## ordered GaTe0.5Se0.5 (P3m1), +1.6% biaxial strain in the (0001) plane
PBE+D3(BJ) results
volume: 27.7 Å³ per atom